Simulation summary

Compound & Case & Theory & Remark & Thin-film piezoelectric coefficient d33,f along c, substrate-clamped [pm/V] \\
\hline
silicon-doped Hf$_{0.75}$Zr$_{0.25}$O$_{2}$ in the polar Pca2_1 phase, Si on 6.25% of cation sites & unstressed, one Hf$_{23}$Zr$_{7}$Si$_{2}$O$_{64}$ special quasi-random structure, single-domain, long axis labelled 1, positive 3 along the polarization relative to the fluorite parent phase & r2SCAN+rVV10 & not checked against measurements & -5.59 \\